{"compound": "amorphous InGaZnO4 with a low mass density of 4.75 g cm⁻³", "system": "Zn atom (bonded to 4 O; 3.54 Å from the defect) at an O vacancy (charge 0; the missing O was bonded to 1 In, 1 Ga and 1 Zn; nearest metals In at 1.5 Å, Zn at 1.7 Å, Ga at 2.7 Å, Zn at 2.9 Å and Zn at 3.5 Å)", "method": "r2SCAN meta-GGA", "remark": "such values missed their lab check; a learned potential made the glass; includes a lasting rearrangement of the glass", "QCC C_Q for Zn-67 [MHz]": -26.0, "η (EFG)": 0.32}